Calculated properties

Q: What does PBEsol give for a thin (110)-oriented layer of hafnia (HfO₂) (about 11 Å thick, with S for the outermost O)?
A: The IP is 4.1 eV.

Q: What does HISS give for the (100) facet of beryllium zinc oxide Be₃ZnO₄ (space group I4̄2m) (8.0 Å film)?
A: The IP is 8.2 eV.